Computed values

At the r2SCAN on an unrelaxed geometry taken from a crystal level, gaseous Fe(C13H15N2)2 (C13H15N2 has SMILES CC(C)(C)[N-]c1cccc2cccnc12) (from the crystal structure (C2/c, Z = 4, primitive cell)) shows an energy of S = 1 above S = 2 of 81 kJ mol⁻¹ and an energy of S = 0 above S = 2 of 163 kJ mol⁻¹.